First-principles data

SnZnSe2, two-dimensional (2D) nanosheet, same cell size and shape as SnZnS2 by r2SCAN → calculated energy gap 0.82 eV
Fe2CuNi5 [#47] by PW91 → calculated energy gap 0.00 eV
KTaO3 [#160] by PBE → calculated energy gap 2.19 eV [expt.: KTaO3 (perovskite, Pm-3m): band gap 3.6 eV]
ordered Ge1.5Si1.5N4 [#6] by r2SCAN → calculated energy gap 3.82 eV